First-principles data

According to rev-vdW-DF2, the reaction Mo(C6H6)2* → Mo(cyclo[CCHCHCHCHCH])(C6H6)* + H* on Mo(110) precovered with 11.4 O per nm² (1.75 nm² cell) (remark: this method missed its lab check on clean surfaces' barriers; includes a transfer of charge that depends on the cell, and is probably overstated; the layer has a lower arrangement that the search missed; the barrier may be too high, as the path starts above the reactants' lowest state; the layer rearranges into a higher form than its reference, and a lower one may exist) has an activation barrier from the adsorbed reactant of 1.26 eV.

At the B2GP-PLYP-D3(BJ)//ωB97X-D3(BJ) level, gaseous CHF2Br (name: bromodifluoromethane) shows a vertical ionization energy of 11.37 eV and an adiabatic ionization energy of 10.91 eV.

At the r2SCAN-D4//ωB97X-D3(BJ) level, the gas-phase dissociation GeMe3(OiPr) → GeMe2(OiPr) + CH3 (remark: not checked against measurements) shows a bond dissociation energy at 0 K of 3.11 eV.

At the r2SCAN+rVV10 level, the etch step F2(g) → F (near the surface, with no covalent bond to it) + F (on 1 B) (F2 breaking its F-F bond) on monolayer h-BN (1.35 nm² cell) (remark: not checked against measurements; a spin crossing wasn't calculated; a structure isn't fully relaxed) shows a reverse barrier of 0.32 eV.

At the ωB97M-V/SMD//B3LYP-D4 level, the aqueous reaction H2O2 + H16OSi10 (SMILES O[SiH]1[SiH]2[SiH2][SiH]3[SiH2][SiH]([SiH2]2)[SiH2][SiH]1[SiH2]3) → H2O + H16O2Si10 (SMILES O[SiH]1O[SiH]2[SiH2][SiH]3[SiH2][SiH]([SiH2]2)[SiH2][SiH]1[SiH2]3) (undissociated molecules at 1 mol/L in pure water, no explicit solvent) (remark: checked against only a few measurements) shows a Gibbs energy of reaction at 25 °C of -499.3 kJ/mol and an electronic energy of reaction of -515.8 kJ/mol.

According to DFT-r2SCAN, S_Si substitutional defect at the coincidence-site interface of tetragonal-phase WSi2(110) and Ta-terminated WC-structured TaN(0001) (substituting for Si 1.1 Å from the interface plane, one solute atom per 0.71 nm², matched at 4:9 surface cells, rotated by 0.2°, TaN strained by 3.1% and 2.3%) (remark: not checked against measurements; an idealized interface, with no sites tried inside the TaN) has a segregation energy from a substitutional site in bulk WSi2 (negative if bound) of -0.73 eV.

According to RPBE, Cu substituting for Ru at the Σ7 (321)[-111] symmetric tilt grain boundary in CsCl-type RuAl (one solute atom per 1.00 nm²) (remark: not checked against measurements) has a segregation energy from a substitutional site in bulk RuAl (negative if bound) (most stable site) of -0.49 eV.

According to RPBE, a single Cu adatom at a close-packed step, with Sn in every second site of its edge, of Cu(100) (remark: the same calculation in r2SCAN+rVV10 missed its lab check on metal adatoms; the adatom is metastable, as it's lower once it enters or rearranges the surface; the added element's arrangement is assumed) has an adsorption energy at the step's foot, from the free atom (negative if bound) of -2.798 eV.

According to HSE06 on r2SCAN geometries, a Zn atom (neighbours O at 2.00, 2.01 and 2.02 Å; H at 1.67 Å; nearest metal Zn at 2.80 Å; 1.67 Å from the defect) at interstitial H (charge -1; as H on metal; nearest metals Zn at 1.7 Å, Zn at 1.7 Å, Zn at 2.5 Å, Zn at 2.7 Å and Zn at 2.8 Å) in amorphous In-Zn mixed oxide with a molar In-to-Zn ratio of 1:3 (remark: such values missed their lab check; a learned potential made the glass; usually not the lowest form at this charge) has a quadrupole coupling C_Q of ⁶⁷Zn of -16.8 MHz and a field-gradient asymmetry η of 0.47.

At the r2SCAN molecular dynamics level, one impact of a neutral 5 eV Ar atom on graphite(0001) surface (incident at 45° from the normal, on a line that passes 1.90 Å from C at the top and 1.47 Å from C at the top, slab at 0 K, depths below the host's highest atom, negative above it) (remark: one trajectory, not a mean) shows a distance from the projectile to its nearest atom (at 80.6 fs) of 2.83 Å, a distance from the projectile to its nearest atom (at 98.8 fs) of 3.11 Å, a distance from the projectile to its nearest atom (at 117 fs) of 3.38 Å, a distance from the projectile to its nearest atom (at 135.2 fs) of 3.73 Å and a distance from the projectile to its nearest atom (at 153.3 fs) of 3.79 Å.

According to HSE06 ΔSCF on r2SCAN geometries, an O atom (neighbours Ga at 1.83 Å (which has 4 O), Ga at 1.85 Å (4 O), Zn at 1.99 Å (4 O); 2.5 Å from the defect) at interstitial H (charge -1; as H on metal; nearest metals Zn at 1.6 Å, Zn at 1.9 Å, Ga at 2.2 Å, Ga at 3.0 Å and Ga at 3.1 Å) in amorphous Ga-Zn mixed oxide with a molar Ga-to-Zn ratio of 1:1 (remark: not checked against measurements; a learned potential made the glass; usually not the lowest form at this charge; without the cell's charged background, about 0.2 eV higher per unit of positive charge) has a core-level O 1s binding-energy shift (relative to its element's mean in the defect-free film) of -0.04 eV.

According to r2SCAN+rVV10, Te-doped tetragonal Hf0.5Zr0.5O2 (P42/nmc) with 3.12% of the cation sites substituted (stress-free, one quasi-random Zr16Hf15TeO64 cell) has a mean Born effective charge of Te of 5.54 e, a mean Born effective charge of Hf of 5.32 e, a mean Born effective charge of Zr of 5.42 e and a mean Born effective charge of O of -2.69 e.

According to ωB97M-V/SMD//B3LYP-D4, the aqueous-phase reaction of H3PO4 with Si(SiH3)F2-SiH3 (Si cluster model) that breaks the Si-Si bond (3 further explicit waters, etchant at 1 mol/L, associative path) (remark: this method missed its lab check; the vibrations don't confirm a saddle) has an electronic energy of the first transition state relative to the separated reactants (Si-O forms) of -43.8 kJ/mol.

At the DFT-r2SCAN level, sulfur on Al sites in the RuAl(110) / N-terminated TiN(111) coincidence interface (one solute atom per 1.64 nm², matched at 13:21 surface cells, rotated by 11.3°, TiN strained by 1.7% and -1.2%) (remark: this method missed its lab check; an idealized interface, with no sites tried inside the TiN; the host has moments that may be an artifact) shows a Rice-Wang change in the work of separation per solute atom (negative if embrittling) (solute on the TiN fracture surface) of 2.62 eV and a change in the work of separation per area (solute on the TiN fracture surface) of 0.26 J/m².

According to RPBE on r2SCAN geometries, 1/6[11-2](111) slip in cubic Ni3Si [Pm-3m] (between atomic planes 2.00 Å apart) (remark: not checked against measurements; the energy rises all the way to the end) has a unstable stacking fault energy (relaxed only along the normal) of 604 mJ/m².

According to transition-state theory on optB88-vdW//r2SCAN+rVV10, the reaction O-H* + SiMe3(NMe2) → O-SiMe3* + HNMe2 (SiMe3(NMe2) = (dimethylamino)trimethylsilane) on hydroxylated wz-ZnO(0001) slab with a bridging OH surface density of 5.6 nm⁻² (1.08 nm² cell, gas at 10 Pa) (remark: r2SCAN+rVV10 missed its lab check on sticking probabilities; a lower path may exist; includes a rearrangement of the surface; the polar slab has an unscreened field; with estimated vibrations) has a log10 of the rate constant of the reaction from the adsorbed state in s⁻¹ (250 °C) of 3.8.

At the ωB97X-D3(BJ) level, gaseous LaOCl⁻ (doublet, anion of: chlorooxolanthanum) shows a Hirshfeld charge on the La atom of 0.14 e, a Hirshfeld charge on the O atom of -0.67 e, a Hirshfeld charge on the Cl atom of -0.47 e, a Hirshfeld spin population on the La atom of 0.99, a Hirshfeld spin population on the O atom of 0.00 and a Hirshfeld spin population on the Cl atom of 0.01.

According to ωB97M-V//r2SCAN+rVV10, the reaction AlCl3* → Al vacancy + AlCl3(g) at a top Al atom (originally bonded to 4 F and 2 O) on AlOF in the amorphous phase (in a rebuilt form of the surface, 1.39 nm² cell) (remark: not checked against measurements; a state may be metastable; one site of one small amorphous model) has a desorption energy of the etch product of 4.73 eV.

According to CCSD(T)//ωB97M-V, the gas-phase reaction BHBr2 → BBr + HBr (remark: the same calculation in ωB97M-V missed its lab check on main-group barriers; the saddle lies below the separated products) has an activation enthalpy at 298 K (one step) of 327.9 kJ/mol.

At the rev-vdW-DF2 level, the reaction cyclo[CH2CH2CH2CH2CHCH]* → cyclo[CH2CH2CH2CHCHCH]* + H* on Si-terminated tetragonal WSi2(112) (remark: this method missed its lab check) shows an activation barrier from the adsorbed reactant of 0.64 eV and an energy of the transition state relative to the gas-phase reactant of -0.73 eV.

At the optB88-vdW//r2SCAN+rVV10 level, a full inhibitor layer of (3-aminopropyl)triethoxysilane (bound by APTES → SiC9H22NO3* + ½ H2) on bare Ru(0001) (1.57 nm² cell, 1.3 molecules per nm²) (remark: r2SCAN+rVV10 missed its lab check on layers' densities and losses) shows a mean reaction energy per molecule of -2.22 eV and a reaction energy of putting back the most weakly held molecule of -1.95 eV.

According to r2SCAN-D4//ωB97X-D3(BJ), the gas-phase dissociative electron attachment e⁻ + SiEt2Cl → SiEtCl + C2H5⁻ (remark: not checked against measurements) has a thermochemical threshold energy at 0 K of 2.75 eV.

At the transition-state theory on HSE06-D3(BJ)//r2SCAN+rVV10 level, the reaction O-H* + HfCl4 → O-HfCl3* + HCl on amorphous Al2O3 with 7.2 OH per nm² (1.11 nm² cell, gas at 10 Pa) (remark: r2SCAN+rVV10 missed its lab check on sticking probabilities; includes a surface proton's move; one patch of a glass that a learned potential made; other bonds change too; the saddle may be that of another motion; the slab has a lower form) shows a Arrhenius activation energy of the reaction from the adsorbed state (250 °C) of 0.81 eV and a log10 of the rate constant of the reaction from the adsorbed state in s⁻¹ (250 °C) of 6.5.

At the CCSD(T)//ωB97X-D3(BJ) level, the unimolecular decomposition of NbI4(g) to NbI3(g) and I(g) (remark: not checked against measurements) shows a bond dissociation energy at 0 K of 2.78 eV.

At the LAK on r2SCAN geometries level, a Ga atom (bonded to 4 O; 3.62 Å from the defect) at an O vacancy holding one H (charge -1; as H on metal; the missing O was bonded to 1 In and 2 Ga; nearest metals Ga at 1.9 Å, In at 2.0 Å, Ga at 2.4 Å, Ga at 3.4 Å and Ga at 3.6 Å) in amorphous In-Ga mixed oxide with a molar In-to-Ga ratio of 1:5 (remark: such values missed their lab check; a learned potential made the glass; metals trap two of the electrons, and in HSE06 such forms are almost never as stable as charge +1; the sign means little, as η is near 1) shows a quadrupole coupling C_Q of ⁷¹Ga of 18.7 MHz.

According to CCSD(T)//ωB97X-D3(BJ), the gas-phase dissociative electron attachment e⁻ + PH(NH2) → P(NH2)⁻ + H (remark: not checked against measurements; a structure keeps a stray imaginary mode) has a thermochemical threshold energy at 0 K of 2.64 eV.

According to optB88-vdW//rev-vdW-DF2, the elementary step Si(CH3)2(CHCH2)* → Si(CH3)(CHCH2)* + CH3* on θ-CuAl2(001) with Al termination (remark: the same calculation in rev-vdW-DF2 missed its lab check) has an activation barrier from the adsorbed reactant of 1.06 eV.

At the optB88-vdW//rev-vdW-DF2 level, CH3CCC(CH3)O(a) → CH3CCCCH3(a) + O(a) on NiAl(110)-Al/Ni (remark: the same calculation in rev-vdW-DF2 missed its lab check) shows an activation barrier from the adsorbed reactant of 0.83 eV and an energy of the transition state relative to the gas-phase reactant of -1.80 eV.

According to transition-state theory on rev-vdW-DF2//r2SCAN+rVV10, the reaction N-H* + MoCl5 → N-MoCl4* + HCl at a full inhibitor layer of butylamine (bound by BuNH2 → C4H11N*; 1.7 per nm²) on NH2/NH-terminated amorphous Si3N4 (4.3 NH2/nm², 4.3 NH/nm²) (1.16 nm² cell, gas at 10 Pa) (remark: not checked against measurements; an unconfirmed saddle; its edge-sharing tetrahedra may be unusually reactive; one patch of a glass that a learned potential made; the slab has a lower form; with estimated vibrations) has a Arrhenius activation energy of the reaction from the adsorbed state (400 °C) of 0.40 eV, a log10 of the rate constant of the reaction from the adsorbed state in s⁻¹ (400 °C) of 10.2, a log10 of the reverse rate constant in s⁻¹ (400 °C) of 11.8 and a log10 of the reaction probability per collision (400 °C) of 0.0.

According to collision theory for hard spheres 5 Å across, the homogeneous gas reaction AlH(CH3)2 + SiCl2 → AlH(SiCl2CH3)(CH3) (bond insertion) (remark: not checked against measurements; no saddle was found, and the real rate may be far lower; may be far slower at low pressure) has a log10 of an upper bound on the rate constant in cm³ molecule⁻¹ s⁻¹ (100 °C, high-pressure limit) of -9.4, a log10 of an upper bound on the rate constant in cm³ molecule⁻¹ s⁻¹ (200 °C, high-pressure limit) of -9.4, a log10 of an upper bound on the rate constant in cm³ molecule⁻¹ s⁻¹ (300 °C, high-pressure limit) of -9.3 and a log10 of an upper bound on the rate constant in cm³ molecule⁻¹ s⁻¹ (400 °C, high-pressure limit) of -9.3.

According to harmonic transition-state theory on optB88-vdW//rev-vdW-DF2, the loss of one H atom from adsorbed CH2CN to the Ni(111) surface, leaving CHCN* and H* (remark: the same calculation in rev-vdW-DF2 missed its lab check on barriers) has a log10 of the forward rate constant in s⁻¹ (200 °C) of 4.1, a log10 of the forward rate constant in s⁻¹ (300 °C) of 5.6, a log10 of the forward rate constant in s⁻¹ (400 °C) of 6.7 and a log10 of the backward rate constant in s⁻¹ (300 °C, per site at unit coverages) of 6.6.

According to PW6B95-D3(BJ)//ωB97X-D3(BJ), the gas-phase reaction Ru(C2H5)Cp(CO) + Si(OH)(NH2)3 → RuH(OSi(NH2)3)(C2H5)Cp(CO) (second reactant: a molecular model of a silanol on nitride; surface modeled: silicon nitride) (remark: not checked against measurements; a species has a lower, rearranged form) has a reaction enthalpy at 298 K of 54.7 kJ/mol.